At the vdW-DF3-opt2 level, Li₈O₂BrCl₃ [Amm2] shows a Li₄OBr₂–Li₄OCl₂ mixing energy (I4/mmm endmembers as reference) of 4.109 meV/atom. According to LAK, Li₈O₂Br₃Cl [Amm2] (remark: doubtful: it includes the strain energy of another functional's geometry) has a Li₄OBr₂–Li₄OCl₂ mixing energy (I4/mmm endmembers as reference) of 3.781 meV/atom. According to HSE06, Li₄OBrCl [Cmcm] has a Li₄OBr₂–Li₄OCl₂ mixing energy (I4/mmm endmembers as reference) of 5.822 meV/atom.